According to the study of adsorption in BEEF-vdW (on RPBE's structures), a (0001) slab of Mg2PtSi (space group #194) has a BEEF-vdW ensemble standard deviation of the OH adsorption energy of 0.36 eV.